First-principles data

Q: What does r2SCAN meta-GGA give for HfPd2Cu (100) [Pmmn, No. 59] (film thickness 9.1 Å)?
A: The average nearest-neighbor distance is 2.688 Å, the distance between the top and bottom atomic planes of the slab is 6.849 Å and the minimum nearest-neighbour distance is 2.660 Å.

Q: What does MS1 give for a neutral Rb vacancy (next to 8 Rb and 6 Sb) in Rb5AgSb2 [R-3m] (32-atom cell, from the pure elements) (remark: doubtful: it includes the strain energy of another functional's geometry)?
A: The energy of formation is 0.68 eV.

Q: What does HISS give for TiTaSb (100) [I4/mmm, No. 139] (film thickness 8.0 Å)?
A: The electronic DOS in a window of about ±0.2 eV centered on the Fermi energy is 0.464 states/eV per atom.

Q: What does r2SCAN meta-GGA give for Sc4SbS2 [P21/m, No. 11]?
A: The electronic DOS in a window of about ±0.4 eV centered on the Fermi energy is 0.547 states/eV per atom.

Q: What does r2SCAN meta-GGA give for Tl substituting for Al in TiNi2Al [P63/mmc] (1 in 8)?
A: The substitution energy is 2.19 eV.

Task: estimate the GGA-PBEsol result for a (11-20) slab of PbSe (lead monoselenide) [P63/mmc, No. 194] (film thickness 4.2 Å).
Answer: ionization potential (IP) 4.85 eV

Q: What does HISS give for Au7Ag2In2 [C2/m, No. 12]?
A: The calculated energy band gap is 0.00 eV.

Task: estimate the optB88-vdW result for Li6Be3Si2Ge [Imm2, No. 44].
Answer: reciprocal of the direction-averaged inverse hole effective mass 0.124 m_0, polycrystalline shear modulus in the Voigt-Reuss-Hill approximation 55.11 GPa, Young's modulus (Voigt–Reuss–Hill average) 127.4 GPa, Γ-point frequency of the computational cell's topmost phonon branch 495.1 cm-1, Poisson's ratio (Voigt–Reuss–Hill average) 0.156 and longitudinal wave velocity of the polycrystalline aggregate 7.736 km s⁻¹

Q: What does DD-RSH-CAM give for ilmenite-type zinc metasilicate?
A: The calculated largest energy gap near the Fermi level is 7.857 eV and the calculated occupied-unoccupied gap is 7.857 eV.

Task: estimate the GGA-PBEsol result for W2Mo4AlGa [Pmmm, No. 47].
Answer: longitudinal wave velocity of the polycrystalline aggregate 6.071 km s⁻¹, transverse elastic wave velocity in the polycrystal 3.389 km s⁻¹ and θD^el 456.0 K

Q: What does GGA-PBEsol give for tin substituting for copper in AgCu2PS4 [Pmn21, No. 31] (1 out of 8) (remark: doubtful)?
A: The net spin magnetisation per cell is 0.001 μB and the largest on-site spin moment is 0.000 μB.

Q: What does HSE06 hybrid DFT give for Rb substituting for Cs in Cs2PtSSe [Imm2] (25% Rb)?
A: The calculated largest energy gap near the Fermi level is 2.158 eV and the calculated occupied-unoccupied gap is 2.158 eV.

Task: estimate the r2SCAN meta-GGA result for cobalt substituting for gallium in MAX-phase Ti2GaN (1 out of 8).
Answer: substitution energy 1.70 eV

Q: What does r2SCAN meta-GGA give for Ge substituting for Si (site 2 of 3) in CoSi4 [P3121] (1 in 24)?
A: The electronic DOS in a window of about ±0.4 eV centered on the Fermi energy is 0.210 states/eV per atom.

Q: What does GGA-PBEsol give for the (100) surface of FePt4 [I4/m] (9.2 Å film)?
A: The magnetic moment per atom is 0.80 Bohr magnetons per atom.

Task: estimate the rev-vdW-DF2 result for tantalum substituting for titanium in Ti2RuAu [P4/mmm, No. 123] (1 out of 16) (remark: doubtful: it includes the strain energy of another functional's geometry).
Answer: substitution energy 0.66 eV